crystal  space group  method  remark  bulk/shear modulus ratio  speed of longitudinal sound waves [km/s]  shear wave velocity [km/s]  average speed of sound [km/s]  θ_Debye [K]  κ_min [W/mK]
Ti4NiIr3  I4/mmm  r2SCAN meta-GGA  metallic, and in good metals electrons carry most of the heat  3.77  4.96  2.20  2.48  303  0.87
CaIn₂Se₄  Cccm, #66  r²SCAN+rVV10  -  2.00  3.50  1.91  2.14  211  0.45
WCo₃Al₂  P4/mmm, #123  r2SCAN meta-GGA  metallic, and in good metals electrons carry most of the heat  1.38  6.07  3.68  4.07  529  1.4
Ca₈As₅S  I-4, #82  r²SCAN+rVV10  metallic, and in good metals electrons carry most of the heat  1.77  5.02  2.85  3.17  325  0.71
TaW₂MnB₄  Pmm2, #25  r2SCAN meta-GGA  metallic, and in good metals electrons carry most of the heat  1.45  6.62  3.97  4.39  603  1.7
Cr3NiAs4  P2/m  r2SCAN meta-GGA  metallic, and in good metals electrons carry most of the heat  1.69  5.37  3.09  3.43  404  1.0
BiCrSe₂  R-3m, #166  r²SCAN+rVV10  metallic, and in good metals electrons carry most of the heat  3.34  3.64  1.68  1.90  195  0.46
CaPtGeO₆  P-31c, #163  r2SCAN meta-GGA  -  2.11  5.67  3.06  3.41  439  1.2
LaNb₈O₁₄  Pbam, #55  r2SCAN meta-GGA  metallic, and in good metals electrons carry most of the heat  1.91  7.26  4.03  4.49  580  1.6
Ba₂Ag₂TeSeF₂  P4mm, #99  r2SCAN meta-GGA  -  2.30  3.48  1.83  2.04  212  0.48
LiCrGe₂O₆  C2/c, #15  r²SCAN+U  -  2.01  6.61  3.62  4.03  538  1.5
ScCoZn₂  Cmcm, #63  r2SCAN meta-GGA  metallic, and in good metals electrons carry most of the heat  3.12  4.60  2.18  2.45  294  0.81
La₂Pt₄Al₃Sn  P-4m2, #115  r2SCAN meta-GGA  metallic, and in good metals electrons carry most of the heat  4.41  3.96  1.65  1.87  204  0.54
CaCuTeF  P4/nmm  r2SCAN meta-GGA  -  4.08  3.90  1.68  1.89  212  0.57
CaCo₄Sn₂Ge₄  I-42m, #121  r2SCAN meta-GGA  metallic, and in good metals electrons carry most of the heat  1.75  5.44  3.10  3.44  404  1.0
RhPt2Au  R-3m  r2SCAN meta-GGA  metallic, and in good metals electrons carry most of the heat  3.45  4.01  1.83  2.07  246  0.69
La₂RhAu₂  C2/m, #12  r2SCAN meta-GGA  metallic, and in good metals electrons carry most of the heat  4.35  3.03  1.27  1.44  146  0.36
Rh₂NbGa  P4/mmm, #123  r2SCAN meta-GGA  metallic, and in good metals electrons carry most of the heat  2.20  5.92  3.15  3.52  429  1.1
CsKNi(CN)₄  C2/c, #15  r2SCAN meta-GGA  -  2.60  3.00  1.51  1.70  188  0.46
InSbS  Cm, #8  r²SCAN+rVV10  -  1.71  3.40  1.95  2.17  213  0.44
TiNiSi-type LaPtSn  Pnma  r2SCAN meta-GGA  metallic, and in good metals electrons carry most of the heat  2.67  3.78  1.89  2.12  218  0.50
HfMo₇  Im-3m, #229  r2SCAN meta-GGA  metallic, and in good metals electrons carry most of the heat  2.27  5.98  3.15  3.53  416  1.1
KOH  P21/c  r2SCAN meta-GGA  -  2.78  4.38  2.16  2.42  302  0.85
Nb₃Mo₃Si₂  R32, #155  r2SCAN meta-GGA  metallic, and in good metals electrons carry most of the heat  1.83  6.86  3.86  4.29  512  1.3
AlVF6  R-3  r²SCAN+U  -  0.74  5.49  3.81  4.14  545  1.4
LaFeGa  C2/m, #12  r2SCAN meta-GGA  metallic, and in good metals electrons carry most of the heat  2.00  3.72  2.04  2.27  243  0.56
KTb₂CuS₄  Cmcm, #63  r2SCAN meta-GGA  -  1.68  4.57  2.64  2.93  307  0.68
Gd₄B₄O₁₁F₂  C2/c, #15  r2SCAN meta-GGA  -  2.14  6.06  3.25  3.63  497  1.5
Zn₃P₂S₈  P-4n2, #118  r2SCAN meta-GGA  -  1.82  4.80  2.70  3.00  322  0.73
MgIn₂TiO₆  R3, #146  r2SCAN meta-GGA  -  2.14  6.77  3.63  4.05  536  1.5
Zn₂SiSe₄  I-42m, #121  r2SCAN meta-GGA  -  1.73  4.03  2.30  2.56  264  0.58
KAsClF3  P-1  r2SCAN meta-GGA  -  2.12  3.14  1.69  1.89  210  0.51